Computed values

We ran HSE06 hybrid DFT on a Si_Al center (next to 4 As) in trigonal Al4Ga2N3As3 (P3m1) (1 of 12 replaced) and found that its density of states within about 0.4 eV of the Fermi level is 0.101 states/eV per atom.

We ran r2SCAN meta-GGA on a Ni_Cu center in cubic AlCuPtRh (F-43m) (1 of 8 replaced) and found that its density of states within about 0.4 eV of the Fermi level is 0.423 states/eV per atom, its spin polarisation near the Fermi level is -20.05 % and its largest spin moment on one atom is 1.006 μB.

When Zr3NbCo8 (R3m) is calculated with r2SCAN meta-GGA, the density of states within about 0.4 eV of the Fermi level is 1.233 states/eV per atom.

We ran OFR2 on monoclinic HfSc3LuN4 (Cm) and found that its density of states within about 0.4 eV of the Fermi level is 0.329 states/eV per atom.

We ran r2SCAN+rVV10 on a neutral H_i center in tetragonal Ni3Pt2Fe3 (P4mm) (32-atom simulation cell) and found that its density of states within about 0.4 eV of the Fermi level is 0.671 states/eV per atom, its spin polarisation near the Fermi level is -58.48 %, its net spin moment of the cell is 48.58 μB and its largest spin moment on one atom is 3.260 μB.

When orthorhombic AgLi3O4 (Pmmm) is calculated with HSE06 hybrid DFT, the density of states within about 0.4 eV of the Fermi level is 0.150 states/eV per atom.

We ran r2SCAN+rVV10 on TiVO4 (Pmma) and found that its density of states within about 0.4 eV of the Fermi level is 0.228 states/eV per atom, its spin polarisation near the Fermi level is 99.57 % and its largest spin moment on one atom is 0.912 μB.

We ran r2SCAN meta-GGA on an In_Ge center (9-fold site) in monoclinic Co2CuGe2 (P2/c) (1 of 12 replaced) and found that its density of states within about 0.4 eV of the Fermi level is 0.472 states/eV per atom, its spin polarisation near the Fermi level is -5.95 %, its net spin moment of the cell is 5.269 μB and its largest spin moment on one atom is 0.843 μB.

We ran N12 on Mg substituting for Ca (16-fold site) in Ca3Pt2Ga9 (C2/m) (1 in 6) and found that its density of states within about 0.4 eV of the Fermi level is 0.322 states/eV per atom.

When an Ag_Sn center in hexagonal SnNi3 (1 of 6 replaced) is calculated with r2SCAN meta-GGA, the density of states within about 0.4 eV of the Fermi level is 1.101 states/eV per atom.

We ran r2SCAN meta-GGA on 6H-barium ruthenate and found that its density of states within about 0.4 eV of the Fermi level is 0.642 states/eV per atom.

When a Hf_Ti center in orthorhombic IrTiSi (Pnma) (Hf doping level: 25%) is calculated with HSE06 hybrid DFT, the density of states within about 0.4 eV of the Fermi level is 0.440 states/eV per atom.

When a K_La center (14-fold site) in tetragonal Cu5YLa4 (P4/mmm) (K doping level: 25%) is calculated with v2-sregTM, the density of states within about 0.4 eV of the Fermi level is 0.947 states/eV per atom.

We ran r2SCAN+rVV10 on monoclinic Fe11Si (C2/m) and found that its density of states within about 0.4 eV of the Fermi level is 0.583 states/eV per atom, its spin polarisation near the Fermi level is -38.40 % and its largest spin moment on one atom is 2.788 μB.

We ran HSE03 on a Zn_Co center in monoclinic Ni4Pd3Co (C2/m) (1 of 4 replaced) (remark: doubtful: the cells may be in different spin or electronic states, so their differences needn't come from the stated change) and found that its density of states within about 0.4 eV of the Fermi level is 0.333 states/eV per atom, its spin polarisation near the Fermi level is -30.52 % and its net spin moment of the cell is 23.85 μB.

We ran HSE06 hybrid DFT on a neutral V_Hf center (14-fold site) in orthorhombic InHf3N (Cmcm) (30-atom simulation cell) and found that its density of states within about 0.4 eV of the Fermi level is 0.386 states/eV per atom.

We ran DFT (PBEsol) on rhombohedral VTi7CN7 (R3m) and found that its density of states within about 0.4 eV of the Fermi level is 0.427 states/eV per atom.

When a Hf_Zr center in orthorhombic PtIr3Zr2Si4 (C222) (1 of 6 replaced) is calculated with r2SCAN meta-GGA, the density of states within about 0.4 eV of the Fermi level is 0.350 states/eV per atom.

We ran DFT-LDA on tetragonal BiAgMg (P4/nmm) and found that its density of states within about 0.4 eV of the Fermi level is 0.228 states/eV per atom.

We ran r2SCAN meta-GGA on N substituting for S (site 5 of 5) in Zr4S5SeTe2 (Pm) (1 in 15) and found that its density of states within about 0.4 eV of the Fermi level is 0.133 states/eV per atom.

When an Al_Fe center (site 1 of 3) in orthorhombic Ni11PdPtFe3 (Pmm2) (1 of 6 replaced) is calculated with r2SCAN+rVV10, the density of states within about 0.4 eV of the Fermi level is 0.786 states/eV per atom, the spin polarisation near the Fermi level is -62.33 %, the net spin moment of the cell is 32.06 μB and the largest spin moment on one atom is 3.260 μB.

When tetragonal Nb3Si2 (P4/mbm) is calculated with r2SCAN+SOC, the density of states within about 0.4 eV of the Fermi level is 0.541 states/eV per atom.

We ran optB88-vdW on La2Pd4Sn3Ge (C222) and found that its density of states within about 0.4 eV of the Fermi level is 0.565 states/eV per atom.

We ran HSE06 hybrid DFT on TiRuAgAl (I-4m2) and found that its density of states within about 0.4 eV of the Fermi level is 0.462 states/eV per atom.

When trigonal In2AgNiPd (P3m1) is calculated with r2SCAN-L, the density of states within about 0.4 eV of the Fermi level is 0.499 states/eV per atom.

When a Ge_Pt center (next to 3 Pt and 3 Te) in monoclinic Pt2Te3 (C2/m) (1 of 12 replaced) is calculated with r2SCAN+SOC, the density of states within about 0.4 eV of the Fermi level is 0.358 states/eV per atom.

When a Pt_Ru center in filled skutterudite Ru4LaAs12 (1 of 8 replaced) is calculated with r2SCAN meta-GGA, the density of states within about 0.4 eV of the Fermi level is 0.123 states/eV per atom.

When a W_Mo center in hexagonal Mo2ZrN3 (P6_3/mcm) (1 of 12 replaced) is calculated with mBEEF, the density of states within about 0.4 eV of the Fermi level is 0.449 states/eV per atom.

We ran HSE06 hybrid DFT on a Pb_In center (site 1 of 2) in tetragonal SnIn3Sc12 (P4/mmm) (1 of 6 replaced) (remark: doubtful: the average over energy may be far from the value at the Fermi level itself, and can even change the other way) and found that its density of states within about 0.4 eV of the Fermi level is 1.274 states/eV per atom.

We ran r2SCAN meta-GGA on a W_Ti center in tetragonal Ti4O5 (I4/m) (1 of 16 replaced) and found that its density of states within about 0.4 eV of the Fermi level is 0.428 states/eV per atom.

We ran AM05 on HfAg3S4 (P-43m) and found that its density of states within about 0.4 eV of the Fermi level is 0.690 states/eV per atom.

When a neutral W interstitial in NbW3S6Se2 (P-6m2) (36-atom cell) is calculated with r2SCAN+rVV10, the density of states within about 0.4 eV of the Fermi level is 0.199 states/eV per atom.